[HISS] Sr2LuNbO6 (P21/c), (010) surface, 5.8 Å film: E_vac − E_CBM = 1.36 eV
[HSE06@PBE] Zn3SSeTe (100) (Imm2), 4.0-Å-thick slab: E_vac − E_CBM = 2.98 eV
[DFT-r2SCAN] Ag2CdSiTe4 (100) (I-42m), 6.3-Å-thick slab: E_vac − E_CBM = 3.56 eV
[DFT (LDA)] ScOBr (scandium oxybromide) (Pmmn), 2D slab, 3-layer slab: E_vac − E_CBM = 4.32 eV